Computed values

Q: What does DFT (LDA) give for BaLa2In2S7 (Pbam)?
A: The average volume per atom is 23.1 Å3/atom.